Calculated properties

MnNiZn₃Cd₃ (Amm2, No. 38) by r2SCAN meta-GGA (remark: doubtful: it includes the strain energy of another functional's geometry) => energy of mixing from MnNiZn6 and MnNiCd6 in the P4/mmm structure 71.61 meV/atom